When 2H-WSe₂ is calculated with DFT (r2SCAN) (remark: the highest of several in any direction), the wavenumber of the LO mode at the zone centre is 307 cm⁻¹. When NaCl-type InTe is calculated with PBE0 (remark: the same as its TO mode, since it is a metal in this method), the wavenumber of the LO mode at the zone centre is 79.5 cm⁻¹. When Na2Ti3O7 (space group P21/m) is calculated with r2SCAN0 (remark: the highest of several in any direction), the wavenumber of the LO mode at the zone centre is 1005 cm⁻¹. When cubic double perovskite Ba₂MgWO₆ is calculated with DFT (r2SCAN) (remark: the highest of several), the wavenumber of the LO mode at the zone centre is 707 cm⁻¹. We ran r2SCANh on monoclinic ZnWO₄ (remark: the highest of several in any direction) and found that its wavenumber of the LO mode at the zone centre is 919 cm⁻¹. We ran HSE06+D3 on β-Bi₂Mo₂O₉ (remark: D3 may have made this false; the highest of several in any direction) and found that its wavenumber of the LO mode at the zone centre is 966 cm⁻¹. When alpha-MoO3 (space group Pnma) is calculated with r2SCAN0 (remark: the highest of several in any direction), the wavenumber of the LO mode at the zone centre is 1127 cm⁻¹. When CdSiP2 (space group I-42d) is calculated with DFT (PBEsol) (remark: the highest of several in any direction), the wavenumber of the LO mode at the zone centre is 496 cm⁻¹. When Cr2O3 (space group R-3c) is calculated with RPBE (remark: the highest of several in any direction), the wavenumber of the LO mode at the zone centre is 625 cm⁻¹. When monoclinic Ga₂S₃ is calculated with r2SCAN+D3 (remark: the highest of several in any direction), the wavenumber of the LO mode at the zone centre is 436 cm⁻¹. Experiment gives Ga2S3 (γ, F-43m) a zone-centre LO phonon of 10.8 THz, or 360 cm⁻¹ (298 K, infrared reflectivity). When Rb₂ZrF₆ (space group P3̄m1, No. 164) is calculated with r2SCANh (remark: the highest of several in any direction), the wavenumber of the LO mode at the zone centre is 589 cm⁻¹. When wulfenite (PbMoO₄) is calculated with revPBE (remark: the highest of several in any direction), the wavenumber of the LO mode at the zone centre is 855 cm⁻¹. We ran PBE+D3 on xenotime YPO4 (space group I41/amd) (remark: the highest of several in any direction) and found that its wavenumber of the LO mode at the zone centre is 1150 cm⁻¹. We ran r2SCAN0 on tetragonal BiOCl (space group P4/nmm, No. 129) (remark: the highest of several in any direction) and found that its wavenumber of the LO mode at the zone centre is 571 cm⁻¹. When tetragonal BaMoO₄ is calculated with revPBE+D3 (remark: the highest of several in any direction), the wavenumber of the LO mode at the zone centre is 886 cm⁻¹. When zircon-type LuVO₄ is calculated with BLYP (remark: the highest of several in any direction), the wavenumber of the LO mode at the zone centre is 911 cm⁻¹. When scheelite LiYF₄ is calculated with DFT (LDA) (remark: the highest of several in any direction), the wavenumber of the LO mode at the zone centre is 605 cm⁻¹. When spinel ZnCo₂O₄ is calculated with r2SCAN+D4 (remark: the highest of several), the wavenumber of the LO mode at the zone centre is 705 cm⁻¹. We ran DFT (r2SCAN) on sulvanite Cu₃VS₄ (space group P4̄3m, No. 215) (remark: the highest of several) and found that its wavenumber of the LO mode at the zone centre is 460 cm⁻¹. When scheelite CaWO₄ is calculated with r2SCAN+D4 (remark: the highest of several in any direction), the wavenumber of the LO mode at the zone centre is 904 cm⁻¹. When MgAl2O4 spinel (space group Fd-3m) is calculated with RPBE (remark: the highest of several), the wavenumber of the LO mode at the zone centre is 800 cm⁻¹. When Li2ZrF6 (space group P-31m) is calculated with DFT (PBE) (remark: the highest of several in any direction), the wavenumber of the LO mode at the zone centre is 599 cm⁻¹. We ran PBEsol+U, on the crystal relaxed again in that, with a U of 3.32 eV on Co on Co₃O₄ (space group Fd3̄m, No. 227) (remark: the highest of several) and found that its wavenumber of the LO mode at the zone centre is 699 cm⁻¹. When perovskite KTaO₃ is calculated with r2SCAN+rVV10 (remark: the highest of several), the wavenumber of the LO mode at the zone centre is 810 cm⁻¹. When cubic perovskite KCoF₃ is calculated with r2SCAN+D3 (remark: the highest of several; with PBEsol+U's ε∞), the wavenumber of the LO mode at the zone centre is 528 cm⁻¹. When rocksalt EuS (space group Fm3̄m, No. 225) is calculated with BLYP (remark: the same as its TO mode, since it is a metal in this method), the wavenumber of the LO mode at the zone centre is 170 cm⁻¹. Measurements on it find a zone-centre LO phonon of 278 cm⁻¹ (cubic, 2 K, IR measurement). When monoclinic LaVO₄ is calculated with HSE06+D3 (remark: the highest of several in any direction), the wavenumber of the LO mode at the zone centre is 984 cm⁻¹. When zero-dimensional perovskite Cs₄PbBr₆ is calculated with r2SCAN0 (remark: the highest of several in any direction), the wavenumber of the LO mode at the zone centre is 128 cm⁻¹. We ran BLYP on monoclinic BiMnO₃ (space group C2/c, No. 15) (remark: the highest of several in any direction) and found that its wavenumber of the LO mode at the zone centre is 585 cm⁻¹. When layered LiCoO₂ is calculated with DFT (PBEsol) (remark: the highest of several in any direction), the wavenumber of the LO mode at the zone centre is 624 cm⁻¹. We ran RPBE on ErPO4 (space group I41/amd) (remark: the highest of several in any direction) and found that its wavenumber of the LO mode at the zone centre is 1121 cm⁻¹. When scheelite-type SrMoO4 (space group I41/a) is calculated with hybrid DFT (HSE06) (remark: the highest of several in any direction), the wavenumber of the LO mode at the zone centre is 942 cm⁻¹.